| Crystal | Case | Functional | Remark | Vertical charge transition level above the InP VBM (charge 0 → +1) [eV] | Relaxation energy after the vertical transition from charge 0 to +1 [eV] | ΔQ (+1/0) [amu^½ Å] |
|---|---|---|---|---|---|---|
| an O vacancy near the interface of HfO2 on In-terminated InP(001) | 2.1 Å into the amorphous HfO2 from interface 1, the upper cation-terminated (001) face of InP against HfO2, at a site bonded to 3 Hf | HSE | one site in one model; a metastable level; includes a wider rearrangement of the stack; the carrier is trapped on other atoms nearby; not converged with the cell's size; this method missed its lab check; includes rebonding | 0.30 | 0.39 | 15.5 |